Calculated properties

Q: What does r2SCAN+D3(BJ) give for H5AsP2O10 (P-1)?
A: The mean distance from P to its 4 nearest neighbours is 1.536 Å.

Task: estimate the GGA-PBEsol result for the platinum bismuth phosphide Pt2BiP3 (P21).
Answer: mean distance from P to its 4 nearest neighbours 2.427 Å and mean distance from Bi to its 4 nearest neighbours 2.630 Å